Calculated properties

We ran r2SCAN on HSE06 geometries on the C-Zr pair (C_O–Zr_Hf) in monoclinic HfO2 (charge +1, spin 1/2, on the O site with 3 Hf at a mean 2.08 Å, about C1 symmetry, nucleus: Hf with 7 O at 2.04 to 2.24 Å, 3.14 Å from the atom with the most spin) and found that its spin density integrated over the atom's Voronoi cell is 0.011 electrons.
When F on C's site next to vanadium (V, which isn't a vacancy) on Si's site in 4H-SiC (P63mc) (4H polytype, charge +1, spin 3/2, on the hexagonal site of C and the quasi-cubic site of Si, about C1 symmetry, nucleus: Si with 4 C at 1.86 to 1.89 Å, 3.12 Å from the atom with the most spin) is calculated with HSE06 hybrid DFT (remark: this charge is never the stable one; a state with opposed spins is lower; the ground state is unsure), the spin density integrated over the atom's Voronoi cell is 0.017 electrons, the integrated s spin density inside the atomic PAW sphere is 0.004 electrons, the integrated p spin density inside the atomic PAW sphere is 0.005 electrons and the integrated d spin density inside the atomic PAW sphere is 0.001 electrons.